Calculated properties

DFT (PBEsol) run on monoclinic Ta-Nb-Al compound TaNbAl6 (C2/m), +1.2% (001) biaxial strain finished: DOS near EF (about ±0.4 eV) = 0.175 states/eV per atom, energy relative to the unstrained structure = 3.820 meV/atom, average in-plane stress (tensile positive) = 3.315 GPa
DFT (PBE) run on Sr2Cr5C4 (C2/m) finished: unit-cell edge length a = 5.082 Å, lattice parameter b = 10.64 Å, c-axis length = 5.736 Å, β (conventional cell) = 115.8 deg
SevenNet-0 (machine-learned potential) run on ZrGeO4 (Cmmm) finished: arithmetic mean of the Voigt and Reuss shear moduli = 96.62 GPa, aggregate Young's modulus Y (VRH) = 248.9 GPa, Poisson's ratio (Hill) = 0.288, longitudinal sound velocity vl (polycrystalline) = 7.694 km/s, aggregate shear-wave velocity VS = 4.197 km/s, θD from the mean sound velocity = 617.5 K
PBEsol+D3(BJ) run on tetragonal In-Cu-Sn compound InCuSn (I4/mmm), lattice parameters set to AgCuSn values finished: DOS near EF (about ±0.2 eV) = 0.314 states/eV per atom